DFT results

r2SCAN gives rhombohedral boron monoselenide [R-3m, rhombohedral] a formation energy per atom of -0.22 eV per atom.